First-principles data

crystal & space group & functional & single-crystal elastic constant C33 [GPa] & single-crystal elastic constant C44 [GPa] & single-crystal elastic constant C66 [GPa] & lab value \\
\hline
hcp Ho & P63/mmc & revPBE+D3 & 91.6 & 28.6 & 28.7 & C33 = 81.1 GPa (hcp, 300 K), C44 = 25.9 GPa (single crystal) \\